Relaxed structures from a DFT study of these cases:
- an As dangling bond (backed by two Ga and one As) with Se in place of the As near the interface of Al2O3 on As-terminated GaAs(001)
- an As dangling bond (backed by two Ga and one As) near the interface of Al2O3 on As-terminated GaAs(001)

They can include metastable forms and reference structures, such as a clean host or a free molecule. Learned potentials proposed many of the starting structures, and made any amorphous part.

A periodic cell (Al56As55Ga48H3O78Se), relaxed in HSE06:
241
Lattice="11.3358 0 0 0 11.3358 0 -0.0883 -0.3394 31.3893" pbc="T T T"
As 9.629 3.473 0.019
As 3.67 3.502 0.258
As 1.122 6.5 0.251
As 7.571 7.34 0.284
As 0.869 0.4 0.375
H 0.057 5.453 0.525
Se 6.638 0.528 0.593
As 10.329 10.042 0.561
As 4.887 10.159 0.728
Ga 8.606 5.301 1.367
Ga 11.179 2.538 1.597
Ga 5.442 2.635 1.724
Ga 2.735 5.265 1.672
Ga 0.055 8.077 1.78
Ga 5.927 8.176 1.863
Ga 2.77 11.039 1.876
Ga 8.549 10.978 2.06
As 7.108 3.97 2.967
As 4.254 6.747 3.029
As 1.334 3.859 3.134
As 9.86 6.691 3.099
As 1.46 9.488 3.229
As 4.166 1.167 3.251
As 9.943 1.183 3.266
As 7.149 9.561 3.426
Ga 5.669 5.322 4.47
Ga 11.289 5.306 4.545
Ga 8.432 2.588 4.569
Ga 2.888 8.081 4.607
Ga 0.011 10.98 4.604
Ga 5.621 11.049 4.65
Ga 2.739 2.551 4.653
Ga 8.567 8.062 4.69
As 7.068 1.131 6.015
As 9.874 3.939 6.022
As 4.244 3.958 5.981
As 1.411 6.693 5.988
As 7.044 6.692 6.017
As 4.231 9.572 6.028
As 9.952 9.559 6.039
As 1.391 1.063 6.05
Ga 5.637 2.533 7.424
Ga 11.287 2.488 7.435
Ga 2.826 5.326 7.448
Ga 0.033 8.136 7.431
Ga 5.66 8.159 7.434
Ga 8.494 11.002 7.419
Ga 8.467 5.319 7.467
Ga 2.817 10.985 7.467
As 4.246 1.095 8.848
As 9.911 6.751 8.844
As 7.079 9.582 8.846
As 9.89 1.073 8.87
As 1.392 3.896 8.85
As 7.05 3.908 8.879
As 4.233 6.762 8.865
As 1.407 9.551 8.873
Ga 2.817 2.491 10.284
Ga 8.467 2.489 10.295
Ga 11.304 5.316 10.269
Ga 5.654 5.354 10.286
Ga 2.819 8.158 10.311
Ga 8.497 8.159 10.274
Ga 5.676 11.025 10.271
Ga 11.305 10.957 10.277
As 1.397 1.038 11.666
As 7.092 1.069 11.74
As 4.235 3.944 11.689
As 9.847 3.95 11.701
As 1.39 6.709 11.703
As 7.095 6.743 11.715
As 4.246 9.616 11.678
As 9.874 9.565 11.724
Ga 11.255 2.45 13.005
Ga 5.693 2.568 13.096
Ga 11.265 8.087 13.104
Ga 5.694 8.225 13.066
Ga 2.838 11.01 13.135
Ga 2.808 5.314 13.156
Ga 8.453 5.333 13.236
Ga 8.496 10.981 13.211
As 1.359 3.774 14.431
As 9.956 1.093 14.544
As 4.264 1.192 14.481
As 4.302 6.817 14.486
As 1.383 9.498 14.455
As 7.039 9.544 14.617
As 7.042 3.89 14.68
As 9.905 6.736 14.667
Ga 11.225 5.042 15.904
Ga 2.837 8.178 15.904
Ga 0.112 10.973 15.91
Ga 5.664 11.138 15.91
Ga 2.798 2.497 15.984
Ga 5.495 5.316 16.016
Ga 8.537 2.432 16.09
Ga 8.539 8.231 16.133
As 1.934 6.067 16.987
As 3.691 10.209 17.149
As 9.556 10.175 17.152
As 1.862 0.609 17.396
As 3.697 4.356 17.422
As 10.134 3.594 17.508
As 7.053 6.683 17.512
As 7.036 1.028 17.556
H 5.939 2.115 17.724
H 1.481 6.34 18.403
Al 8.701 5.204 18.6
Al 10.024 9.842 19.424
Al 4.225 10.254 19.502
O 9.731 6.108 19.709
Al 6.38 7.386 19.732
O 10.883 8.331 19.964
O 5.044 8.719 20.012
O 5.296 0.279 20.1
O 8.394 10.129 20.128
O 8.185 4.329 20.16
O 2.558 10.298 20.182
Al 7.261 0.125 20.292
O 2.719 1.978 20.287
O 2.217 7.477 20.253
Al 1.471 0.561 20.434
O 5.471 3.238 20.437
Al 1.172 9.067 20.409
O 0.052 10.648 20.428
O 5.113 6.25 20.465
O 8.251 1.596 20.575
Al 4.435 1.784 20.591
O 0.252 1.954 20.624
O 0.35 4.624 20.642
Al 3.926 7.545 20.715
Al 7.242 3.063 20.825
O 2.835 4.67 20.828
Al 1.543 5.897 20.816
O 7.73 7.744 20.799
Al 9.88 4.756 20.938
Al 9.579 7.419 20.929
Al 1.524 3.256 20.963
Al 4.586 4.688 21.148
Al 9.978 1.655 21.302
Al 7.861 9.237 21.865
O 9.684 3.265 22.076
O 7.198 10.919 22.124
O 9.729 6.054 22.187
O 9.592 8.9 22.154
O 1.048 9.044 22.182
O 1.769 0.614 22.302
O 4.4 1.689 22.361
O 3.757 7.719 22.449
Al 10.92 10.116 22.398
O 10.141 0.399 22.512
O 1.321 6.361 22.529
O 7.003 2.9 22.6
O 1.466 3.435 22.907
O 4.844 4.52 22.863
Al 3.4 0.387 23.038
Al 2.066 7.909 23.028
O 4.129 10.238 22.969
O 6.672 8.524 23.174
Al 4.931 8.808 23.28
Al 8.561 3.059 23.425
Al 5.446 2.602 23.456
Al 1.337 1.79 23.59
Al 1.302 5.052 23.719
Al 7.51 0.225 23.754
Al 9.528 5.931 23.913
O 8.635 1.546 24.236
O 11.188 10.316 24.204
O 6.018 0.932 24.387
O 8.478 4.508 24.37
Al 10.04 0.404 24.549
O 2.739 1.132 24.509
O 8.748 7.393 24.467
O -0.037 1.784 24.634
Al 4.598 5.052 24.595
O 2.756 5.596 24.594
O 8.647 10.417 24.57
O 11.09 5.362 24.661
O 2.052 8.478 24.682
Al 6.736 7.67 24.826
O 4.923 8.245 24.949
O 4.959 3.32 24.957
O 6.279 5.938 25.024
Al 9.115 8.891 25.343
Al 0.773 9.513 25.412
Al 7.488 4.893 25.838
Al 3.479 9.011 25.814
Al 5.619 0.368 26.029
O 4.254 10.599 25.968
Al 2.861 0.545 26.194
O 7.57 8.527 26.265
O 10.721 8.748 26.305
Al -0.027 1.969 26.417
Al 2.732 6.033 26.38
O 1.92 10.341 26.392
O 10.289 0.506 26.52
O 4.148 5.038 26.483
Al 10.819 5.117 26.498
O 8.983 5.611 26.602
Al 4.73 3.387 26.731
O 4.456 1.521 26.847
O 1.704 1.861 26.826
O 6.98 0.077 26.985
O 10.615 3.462 26.976
O 6.549 3.838 26.968
O 1.139 5.611 26.961
O 3.163 7.683 26.967
Al 7.707 8.417 27.991
Al 11.101 8.687 28.125
Al 10.31 0.305 28.293
O 3.757 3.161 28.418
Al 8.825 5.656 28.377
O 7.421 6.745 28.478
Al 1.721 2.358 28.564
O 10.546 5.516 28.637
O 9.391 8.622 28.635
Al 6.925 0.159 28.706
O 11.198 1.765 28.717
Al 6.803 3.58 28.741
O 1.033 7.622 28.685
O 0.192 10.341 28.669
Al 4.44 1.409 28.758
Al 2.955 7.711 28.759
O 8.47 4.033 28.883
Al 1.046 5.739 28.894
O 5.124 -0.226 29.009
O 6.222 1.946 29.015
Al 10.546 3.536 29.047
O 8.789 0.012 29.145
O 2.656 0.896 29.073
O 1.062 3.894 29.136
O 2.907 5.901 29.071
O 7.077 9.527 29.227
O 4.834 7.788 29.289
O 5.66 4.874 29.4
O 2.943 9.428 29.378
Al 1.752 10.746 29.549
Al 3.904 4.495 29.626
Al 6.109 6.582 29.73
Al 4.769 9.546 29.725
Al 8.755 9.73 29.99

A periodic cell (Al56As55Ga48H3O78Se, charge -1, net moment 1 μB), relaxed in HSE06:
241
Lattice="11.3358 0 0 0 11.3358 0 -0.0883 -0.3394 31.3893" pbc="T T T"
As 9.67 3.489 0.008
As 3.724 3.488 0.247
As 1.144 6.492 0.252
As 7.547 7.304 0.293
As 0.858 0.371 0.377
Se 6.912 0.744 0.455
H 0.076 5.435 0.497
As 10.33 10.026 0.566
As 4.694 9.968 0.751
Ga 8.59 5.276 1.361
Ga 5.552 2.526 1.631
Ga 11.194 2.51 1.583
Ga 2.757 5.233 1.663
Ga 0.043 8.054 1.775
Ga 5.856 8.137 1.835
Ga 2.734 10.909 1.851
Ga 8.521 11.058 1.98
As 7.103 3.936 2.964
As 1.347 3.834 3.122
As 4.253 6.69 3.057
As 9.849 6.668 3.091
As 4.168 1.111 3.162
As 9.959 1.162 3.264
As 1.411 9.451 3.265
As 7.146 9.565 3.338
Ga 8.44 2.566 4.548
Ga 5.673 5.278 4.472
Ga 11.291 5.282 4.523
Ga 2.782 2.502 4.595
Ga 2.883 8.05 4.6
Ga 8.542 8.08 4.638
Ga -0.005 10.962 4.616
Ga 5.619 11.022 4.583
As 1.409 1.049 6.03
As 7.06 1.101 5.987
As 4.244 3.916 5.976
As 9.878 3.919 6.012
As 1.405 6.666 5.988
As 7.051 6.683 5.995
As 9.931 9.539 6.038
As 4.239 9.555 6.004
Ga 5.643 2.5 7.408
Ga 11.3 2.469 7.412
Ga 2.827 5.295 7.431
Ga 8.472 5.311 7.442
Ga 0.025 8.117 7.416
Ga 5.661 8.141 7.409
Ga 2.825 10.964 7.442
Ga 8.479 10.986 7.403
As 4.249 1.071 8.844
As 1.394 3.875 8.848
As 4.235 6.741 8.849
As 9.911 6.733 8.841
As 7.074 9.563 8.841
As 9.893 1.056 8.853
As 7.054 3.892 8.861
As 1.409 9.535 8.857
Ga 2.821 2.471 10.273
Ga 8.474 2.477 10.275
Ga -0.029 5.299 10.259
Ga 5.657 5.336 10.267
Ga 2.821 8.14 10.292
Ga 8.497 8.145 10.263
Ga -0.029 10.942 10.258
Ga 5.676 11.005 10.264
As 1.398 1.02 11.66
As 7.098 1.057 11.731
As 4.239 3.93 11.682
As 9.849 3.934 11.696
As 1.393 6.696 11.697
As 7.096 6.727 11.709
As 4.246 9.596 11.674
As 9.877 9.552 11.717
Ga 11.26 2.437 12.998
Ga 5.699 2.556 13.086
Ga 2.812 5.302 13.147
Ga 11.269 8.076 13.096
Ga 5.697 8.209 13.059
Ga 2.84 10.994 13.126
Ga 8.457 5.321 13.226
Ga 8.501 10.971 13.202
As 1.362 3.764 14.427
As 9.96 1.084 14.543
As 4.268 1.178 14.473
As 4.305 6.805 14.486
As 1.385 9.486 14.456
As 7.043 9.534 14.613
As 7.046 3.88 14.676
As 9.908 6.725 14.663
Ga 11.23 5.034 15.901
Ga 2.843 8.169 15.904
Ga 0.116 10.966 15.909
Ga 5.67 11.129 15.906
Ga 2.805 2.487 15.974
Ga 5.5 5.304 16.015
Ga 8.541 2.425 16.087
Ga 8.543 8.223 16.13
As 1.941 6.057 16.99
As 3.698 10.203 17.154
As 9.562 10.165 17.155
As 1.869 0.605 17.393
As 3.702 4.343 17.42
As 10.132 3.594 17.511
As 7.055 6.679 17.517
As 7.041 1.022 17.554
H 5.944 2.11 17.719
H 1.491 6.326 18.407
Al 8.706 5.207 18.61
Al 10.029 9.849 19.43
Al 4.232 10.263 19.509
O 9.736 6.114 19.717
Al 6.386 7.393 19.736
O 10.887 8.338 19.969
O 5.051 8.726 20.015
O 5.304 0.288 20.105
O 8.399 10.139 20.133
O 8.189 4.338 20.172
O 2.565 10.307 20.187
Al 7.268 0.134 20.305
O 2.727 1.986 20.296
O 2.222 7.484 20.255
Al 1.478 0.57 20.446
O 5.479 3.247 20.446
Al 1.177 9.075 20.413
O 0.061 10.657 20.425
O 5.117 6.258 20.467
O 8.255 1.607 20.578
Al 4.444 1.793 20.603
O 0.259 1.964 20.629
O 0.356 4.632 20.65
Al 3.931 7.554 20.72
Al 7.248 3.072 20.84
O 2.842 4.678 20.833
Al 1.55 5.905 20.825
O 7.736 7.754 20.802
Al 9.584 7.427 20.937
Al 1.531 3.265 20.977
Al 9.885 4.767 20.951
Al 4.593 4.697 21.161
Al 9.984 1.666 21.309
Al 7.865 9.244 21.877
O 9.689 3.274 22.083
O 7.209 10.93 22.135
O 9.732 6.065 22.196
O 9.598 8.91 22.156
O 1.052 9.052 22.184
O 1.775 0.627 22.31
O 4.415 1.693 22.371
Al 10.925 10.127 22.408
O 10.144 0.406 22.51
O 1.326 6.37 22.535
O 3.76 7.729 22.451
O 7.012 2.902 22.614
O 1.474 3.447 22.915
O 4.855 4.537 22.87
O 4.144 10.249 22.946
Al 3.407 0.393 23.044
Al 2.07 7.918 23.035
O 6.676 8.534 23.176
Al 4.935 8.819 23.285
Al 8.571 3.069 23.44
Al 5.461 2.589 23.48
Al 1.35 1.803 23.606
Al 1.304 5.065 23.735
Al 7.526 0.232 23.768
Al 9.531 5.946 23.927
O 8.65 1.555 24.244
O 11.205 10.336 24.203
O 6.038 0.936 24.414
O 8.481 4.522 24.374
O 2.756 1.141 24.512
O 8.75 7.41 24.469
Al 10.056 0.418 24.572
O -0.027 1.803 24.642
Al 4.604 5.058 24.604
O 2.763 5.608 24.598
O 8.661 10.425 24.58
O 11.093 5.382 24.669
O 2.059 8.497 24.679
Al 6.737 7.684 24.838
O 4.954 3.322 24.962
O 6.284 5.951 25.026
O 4.927 8.261 24.951
Al 9.117 8.899 25.363
Al 0.781 9.529 25.416
Al 7.493 4.91 25.848
Al 3.482 9.03 25.825
O 4.272 10.612 25.968
Al 5.64 0.374 26.067
Al 2.881 0.563 26.204
O 7.57 8.544 26.273
O 10.73 8.759 26.301
Al -0.015 1.987 26.44
Al 2.742 6.038 26.392
O 1.937 10.357 26.382
O 10.305 0.512 26.507
O 4.159 5.045 26.48
Al 10.82 5.142 26.521
O 8.98 5.637 26.602
Al 4.735 3.391 26.742
O 1.726 1.891 26.809
O 4.464 1.528 26.862
O 6.98 0.081 27.047
O 10.605 3.481 26.965
O 6.556 3.846 26.962
O 1.148 5.618 26.959
O 3.163 7.691 26.957
Al 7.704 8.448 28.008
Al 11.106 8.694 28.13
Al 10.327 0.314 28.281
O 3.729 3.175 28.412
Al 8.824 5.687 28.385
Al 1.764 2.395 28.549
O 7.417 6.77 28.473
O 10.553 5.54 28.61
O 9.399 8.63 28.63
O 0.202 10.351 28.65
O 11.218 1.782 28.668
Al 6.805 3.605 28.744
O 1.039 7.63 28.681
Al 6.929 0.173 28.783
Al 4.44 1.42 28.791
Al 2.968 7.728 28.752
O 8.469 4.063 28.884
Al 1.054 5.758 28.904
O 6.205 1.983 29.01
Al 10.558 3.547 29.043
O 5.122 -0.209 29.067
O 8.824 0.027 29.135
O 2.653 0.91 29.063
O 1.065 3.912 29.125
O 2.917 5.914 29.056
O 4.84 7.817 29.254
O 2.93 9.454 29.318
O 7.106 9.55 29.256
O 5.652 4.896 29.371
Al 1.748 10.762 29.548
Al 3.906 4.507 29.632
Al 6.1 6.604 29.723
Al 4.725 9.561 29.776
Al 8.78 9.761 29.994

A periodic cell (Al56As55Ga48H3O78Se, charge -1, net moment 1 μB), relaxed in HSE06:
241
Lattice="11.3358 0 0 0 11.3358 0 -0.0883 -0.3394 31.3893" pbc="T T T"
As 9.892 3.711 0.127
As 3.731 3.475 0.235
Se 7.417 1.3 0.343
As 1.131 6.463 0.256
As 7.506 7.273 0.314
As 0.85 0.34 0.387
H 0.052 5.388 0.502
As 10.322 10.011 0.581
As 4.848 10.178 0.788
Ga 8.466 5.319 1.5
Ga 5.58 2.47 1.583
Ga 11.255 2.418 1.676
Ga 2.764 5.211 1.664
Ga 0.031 8.037 1.783
Ga 5.743 8.176 1.757
Ga 2.764 10.807 1.792
Ga 8.492 11.114 1.927
As 7.046 3.912 3.012
As 4.156 1.088 3.121
As 1.36 3.831 3.144
As 4.237 6.688 3.054
As 9.84 6.675 3.122
As 9.945 1.129 3.299
As 1.401 9.44 3.263
As 7.116 9.58 3.26
Ga 5.658 5.308 4.493
Ga 11.284 5.276 4.541
Ga 5.614 11.025 4.545
Ga 2.826 2.498 4.589
Ga 8.434 2.565 4.568
Ga 2.871 8.044 4.599
Ga 8.525 8.143 4.614
Ga 0.014 10.955 4.632
As 1.426 1.06 6.026
As 7.045 1.092 5.984
As 4.244 3.929 5.991
As 9.872 3.918 6.024
As 1.398 6.666 5.995
As 7.053 6.721 5.984
As 4.237 9.56 5.989
As 9.928 9.551 6.046
Ga 5.641 2.502 7.408
Ga 11.304 2.467 7.413
Ga 2.819 5.299 7.441
Ga 8.462 5.331 7.434
Ga 0.015 8.118 7.419
Ga 5.652 8.156 7.407
Ga 2.829 10.966 7.436
Ga 8.47 10.994 7.406
As 4.245 1.076 8.845
As 9.902 6.739 8.845
As 4.229 6.751 8.849
As 7.066 9.571 8.845
As 9.888 1.062 8.853
As 1.386 3.878 8.854
As 7.049 3.904 8.855
As 1.404 9.541 8.853
Ga 2.816 2.474 10.275
Ga 8.469 2.488 10.27
Ga 5.649 5.344 10.266
Ga 11.298 5.305 10.261
Ga 2.815 8.149 10.29
Ga 8.487 8.152 10.265
Ga 11.301 10.946 10.256
Ga 5.67 11.013 10.267
As 1.39 1.025 11.661
As 7.093 1.068 11.728
As 4.231 3.938 11.683
As 9.84 3.941 11.697
As 1.386 6.704 11.695
As 7.086 6.734 11.711
As 4.237 9.605 11.675
As 9.87 9.559 11.718
Ga 11.25 2.442 12.996
Ga 5.692 2.564 13.084
Ga 2.801 5.31 13.147
Ga 11.263 8.083 13.097
Ga 5.687 8.217 13.059
Ga 2.831 11 13.128
Ga 8.448 5.328 13.227
Ga 8.492 10.981 13.199
As 1.348 3.771 14.427
As 9.949 1.093 14.543
As 4.26 1.186 14.472
As 4.293 6.815 14.486
As 1.375 9.495 14.461
As 7.033 9.544 14.611
As 7.036 3.887 14.677
As 9.903 6.731 14.662
Ga 11.217 5.037 15.908
Ga 2.831 8.176 15.909
Ga 0.103 10.977 15.911
Ga 5.659 11.139 15.907
Ga 2.796 2.497 15.969
Ga 5.49 5.314 16.01
Ga 8.529 2.431 16.089
Ga 8.536 8.229 16.121
As 1.934 6.056 16.991
As 9.544 10.176 17.15
As 3.682 10.22 17.155
As 1.855 0.621 17.395
As 3.698 4.344 17.417
As 10.111 3.599 17.519
As 7.05 6.692 17.501
As 7.029 1.029 17.559
H 5.934 2.118 17.73
H 1.48 6.316 18.409
Al 8.677 5.21 18.616
Al 10.01 9.862 19.424
Al 4.22 10.304 19.506
O 9.717 6.118 19.711
Al 6.366 7.426 19.705
O 10.866 8.35 19.959
O 5.046 8.773 20.003
O 5.292 0.325 20.121
O 8.384 10.16 20.134
O 8.162 4.35 20.192
O 2.198 7.503 20.234
O 2.554 10.326 20.194
Al 7.25 0.154 20.305
O 2.718 1.994 20.325
Al 1.461 0.583 20.443
O 5.077 6.299 20.377
Al 1.159 9.086 20.404
O 0.045 10.667 20.421
O 5.455 3.285 20.496
O 8.224 1.628 20.601
Al 4.434 1.827 20.64
O 0.242 1.975 20.634
O 0.334 4.643 20.657
Al 3.912 7.595 20.683
O 2.819 4.685 20.803
Al 1.536 5.916 20.808
O 7.717 7.767 20.783
Al 7.218 3.095 20.885
Al 9.567 7.435 20.924
Al 1.518 3.281 20.976
Al 9.865 4.773 20.95
Al 4.57 4.772 21.161
Al 9.964 1.674 21.313
Al 7.852 9.246 21.863
O 9.662 3.279 22.093
O 7.202 10.931 22.145
O 9.714 6.076 22.188
O 9.583 8.914 22.15
O 1.037 9.057 22.175
O 1.749 0.629 22.313
O 4.416 1.674 22.411
O 3.744 7.773 22.413
Al 10.912 10.132 22.401
O 10.12 0.408 22.51
O 1.321 6.378 22.522
O 6.977 2.882 22.667
O 4.821 4.856 22.84
O 1.473 3.454 22.913
Al 3.368 0.37 23.034
Al 2.064 7.925 23.019
O 4.16 10.258 22.984
O 6.68 8.539 23.182
Al 4.934 8.808 23.277
Al 8.563 3.059 23.46
Al 1.352 1.815 23.611
Al 5.531 2.353 23.588
Al 1.304 5.076 23.725
Al 7.57 0.177 23.781
Al 9.524 5.945 23.914
O 11.225 10.352 24.19
O 8.646 1.539 24.261
O 8.488 4.518 24.383
O 6.075 0.842 24.474
O 2.752 1.123 24.514
O 8.749 7.4 24.479
Al 10.075 0.416 24.579
O -0.027 1.817 24.644
Al 4.61 5.085 24.566
O 2.732 5.615 24.616
O 8.693 10.402 24.6
O 11.086 5.385 24.657
O 2.063 8.5 24.666
Al 6.737 7.679 24.843
O 4.965 3.324 24.891
O 4.922 8.242 24.941
O 6.298 5.959 25.063
Al 9.121 8.874 25.386
Al 0.785 9.527 25.402
Al 3.481 8.998 25.822
Al 7.5 4.915 25.852
O 4.268 10.574 26.012
Al 5.653 0.298 26.138
Al 2.881 0.542 26.207
O 7.569 8.534 26.288
O 10.743 8.747 26.292
Al -0.003 1.981 26.443
Al 2.735 6.008 26.398
O 1.926 10.351 26.382
O 10.321 0.503 26.495
O 4.157 5.012 26.455
Al 10.815 5.143 26.494
O 8.987 5.629 26.623
Al 4.746 3.368 26.696
O 4.482 1.511 26.844
O 1.735 1.885 26.807
O 6.566 3.819 26.938
O 10.602 3.481 26.951
O 1.133 5.605 26.966
O 3.159 7.665 26.956
O 7.001 0.028 27.102
Al 7.706 8.441 28.027
Al 11.123 8.68 28.12
Al 10.343 0.297 28.266
O 3.715 3.152 28.397
Al 8.822 5.672 28.407
Al 1.803 2.399 28.544
O 7.417 6.758 28.488
O 11.202 1.783 28.647
O 10.546 5.508 28.644
O 9.419 8.6 28.62
O 0.21 10.338 28.643
Al 6.806 3.587 28.72
O 1.04 7.608 28.684
Al 6.938 0.138 28.845
Al 4.448 1.398 28.797
Al 2.973 7.712 28.752
O 8.486 4.021 28.891
Al 1.051 5.743 28.911
O 6.197 1.975 28.992
Al 10.555 3.539 28.952
O 2.916 5.892 29.046
O 5.126 -0.232 29.091
O 8.863 0.008 29.133
O 2.655 0.892 29.055
O 1.055 3.893 29.118
O 5.655 4.878 29.343
O 4.831 7.813 29.269
O 2.907 9.435 29.325
O 7.152 9.54 29.297
Al 3.912 4.486 29.619
Al 1.745 10.753 29.555
Al 6.086 6.589 29.729
Al 4.673 9.553 29.85
Al 8.833 9.744 29.984

A periodic cell (Al56As55Ga48H3O78Se, charge -2), relaxed in HSE06:
241
Lattice="11.3358 0 0 0 11.3358 0 -0.0883 -0.3394 31.3893" pbc="T T T"
As 9.788 3.58 0.006
As 3.731 3.462 0.221
As 1.189 6.5 0.243
Se 7.29 1.12 0.321
As 7.528 7.265 0.298
As 0.85 0.338 0.381
H 0.105 5.421 0.417
As 10.334 9.991 0.572
As 4.797 10.097 0.803
Ga 8.574 5.26 1.363
Ga 5.577 2.424 1.563
Ga 11.221 2.478 1.573
Ga 2.759 5.2 1.652
Ga 5.75 8.123 1.748
Ga 0.044 8.02 1.772
Ga 2.731 10.77 1.784
Ga 8.483 11.072 1.91
As 7.079 3.899 2.942
As 4.141 1.055 3.105
As 1.354 3.813 3.122
As 9.842 6.645 3.088
As 4.245 6.651 3.056
As 9.95 1.133 3.239
As 1.384 9.423 3.275
As 7.111 9.54 3.255
Ga 8.435 2.547 4.515
Ga 5.683 5.261 4.456
Ga 11.291 5.264 4.511
Ga 5.614 11.002 4.523
Ga 2.822 2.485 4.56
Ga 2.876 8.025 4.584
Ga 8.535 8.108 4.588
Ga -0.009 10.959 4.604
As 1.421 1.047 6.009
As 7.05 1.078 5.96
As 4.253 3.905 5.973
As 9.872 3.899 5.997
As 1.4 6.65 5.987
As 7.06 6.69 5.967
As 4.24 9.543 5.981
As 9.924 9.536 6.028
Ga 5.646 2.481 7.388
Ga 11.303 2.457 7.391
Ga 2.828 5.281 7.418
Ga 8.47 5.309 7.415
Ga 0.017 8.109 7.399
Ga 5.66 8.132 7.384
Ga 2.826 10.952 7.416
Ga 8.469 10.979 7.383
As 9.889 1.048 8.839
As 4.247 1.06 8.835
As 1.39 3.865 8.841
As 7.054 3.886 8.845
As 4.235 6.734 8.838
As 9.906 6.725 8.833
As 1.405 9.529 8.845
As 7.068 9.555 8.833
Ga 11.304 5.293 10.247
Ga 11.303 10.936 10.243
Ga 2.819 2.461 10.26
Ga 8.474 2.474 10.257
Ga 5.655 5.328 10.252
Ga 2.82 8.135 10.275
Ga 8.492 8.139 10.251
Ga 5.671 10.997 10.253
As 1.393 1.015 11.655
As 7.096 1.055 11.72
As 4.234 3.926 11.676
As 9.846 3.93 11.69
As 1.39 6.694 11.689
As 7.091 6.722 11.704
As 9.874 9.548 11.712
As 4.24 9.591 11.67
Ga 11.255 2.433 12.99
Ga 5.697 2.553 13.075
Ga 2.805 5.3 13.14
Ga 11.268 8.074 13.09
Ga 5.693 8.205 13.053
Ga 2.835 10.989 13.119
Ga 8.454 5.318 13.218
Ga 8.496 10.971 13.192
As 1.351 3.764 14.426
As 9.954 1.085 14.541
As 4.264 1.176 14.467
As 4.298 6.806 14.486
As 1.379 9.488 14.461
As 7.037 9.534 14.609
As 7.04 3.879 14.671
As 9.906 6.723 14.659
Ga 11.22 5.032 15.909
Ga 2.837 8.17 15.908
Ga 0.108 10.971 15.912
Ga 5.664 11.131 15.905
Ga 2.803 2.49 15.963
Ga 5.495 5.305 16.01
Ga 8.532 2.426 16.085
Ga 8.54 8.222 16.122
As 1.939 6.05 16.993
As 3.688 10.216 17.162
As 9.552 10.166 17.156
As 1.863 0.618 17.393
As 3.702 4.335 17.415
As 10.108 3.599 17.523
As 7.053 6.688 17.509
As 7.033 1.025 17.557
H 5.938 2.115 17.722
H 1.494 6.313 18.413
Al 8.68 5.21 18.632
Al 10.011 9.865 19.435
Al 4.222 10.312 19.517
O 9.721 6.118 19.726
Al 6.365 7.431 19.711
O 10.865 8.353 19.971
O 5.048 8.778 20.008
O 5.296 0.333 20.129
O 8.383 10.165 20.139
O 8.163 4.354 20.208
O 2.195 7.505 20.242
O 2.556 10.331 20.204
Al 7.253 0.158 20.323
O 2.72 1.996 20.34
O 5.074 6.306 20.377
Al 1.158 9.091 20.416
O 0.051 10.671 20.422
Al 1.462 0.587 20.465
O 5.457 3.292 20.509
O 8.223 1.635 20.607
O 0.243 1.98 20.646
Al 4.437 1.833 20.657
O 0.335 4.645 20.673
Al 3.91 7.602 20.69
O 2.821 4.688 20.815
Al 1.537 5.918 20.827
O 7.719 7.771 20.787
Al 7.219 3.101 20.905
Al 9.569 7.437 20.94
Al 1.52 3.285 21
Al 9.867 4.778 20.972
Al 4.573 4.781 21.174
Al 9.966 1.679 21.325
Al 7.851 9.248 21.875
O 9.661 3.282 22.106
O 9.712 6.08 22.206
O 9.583 8.92 22.157
O 1.034 9.061 22.185
O 7.209 10.937 22.156
O 1.749 0.638 22.33
O 4.424 1.677 22.424
O 3.74 7.782 22.417
Al 10.911 10.136 22.423
O 10.118 0.409 22.511
O 1.32 6.381 22.537
O 6.98 2.88 22.684
O 4.829 4.891 22.847
O 1.475 3.459 22.932
Al 3.371 0.374 23.047
Al 2.063 7.927 23.034
O 4.172 10.269 22.963
O 6.678 8.543 23.181
Al 4.933 8.816 23.282
Al 8.567 3.063 23.48
Al 1.356 1.82 23.64
Al 5.541 2.339 23.611
Al 7.583 0.179 23.794
Al 1.304 5.085 23.754
Al 9.526 5.949 23.94
O 11.233 10.365 24.204
O 8.655 1.542 24.273
O 8.484 4.523 24.394
O 6.089 0.837 24.494
O 2.764 1.126 24.524
O 8.75 7.415 24.478
Al 10.082 0.424 24.619
Al 4.616 5.095 24.576
O 2.74 5.631 24.624
O 8.704 10.406 24.611
O -0.024 1.82 24.668
O 11.087 5.394 24.674
O 2.066 8.516 24.673
Al 6.739 7.687 24.849
O 4.961 3.328 24.89
O 4.924 8.253 24.942
O 6.304 5.968 25.07
Al 9.124 8.877 25.4
Al 0.79 9.538 25.419
Al 3.484 9.013 25.834
Al 7.502 4.924 25.872
O 4.283 10.582 26.016
Al 5.667 0.301 26.169
Al 2.896 0.556 26.226
O 7.564 8.552 26.284
O 10.745 8.755 26.298
Al 2.751 6.016 26.418
O 1.941 10.361 26.386
O 10.322 0.506 26.515
Al -0.002 1.993 26.484
O 4.172 5.02 26.452
Al 10.817 5.155 26.536
O 8.987 5.655 26.618
Al 4.75 3.373 26.704
O 1.75 1.904 26.8
O 4.492 1.518 26.851
O 6.563 3.819 26.94
O 10.597 3.491 26.965
O 1.147 5.613 26.962
O 3.17 7.678 26.958
O 7.011 0.042 27.14
Al 7.695 8.46 28.025
Al 11.117 8.685 28.135
Al 10.348 0.304 28.293
O 3.721 3.164 28.391
Al 8.826 5.706 28.409
Al 1.815 2.412 28.541
O 7.405 6.776 28.466
O 11.237 1.787 28.63
O 10.561 5.545 28.611
O 9.409 8.604 28.619
O 0.217 10.341 28.643
Al 6.803 3.608 28.736
O 1.049 7.623 28.676
Al 4.451 1.414 28.821
Al 2.982 7.727 28.758
Al 6.94 0.154 28.894
O 8.462 4.077 28.882
Al 1.065 5.76 28.907
O 2.66 0.899 29.044
O 6.193 1.995 29.01
Al 10.58 3.556 29.031
O 2.93 5.901 29.014
O 5.122 -0.219 29.103
O 1.081 3.914 29.108
O 8.871 0 29.153
O 5.645 4.897 29.342
O 4.836 7.825 29.261
O 2.919 9.452 29.312
O 7.137 9.54 29.301
Al 3.909 4.496 29.619
Al 1.751 10.76 29.559
Al 6.09 6.604 29.724
Al 4.682 9.561 29.855
Al 8.811 9.736 30.008
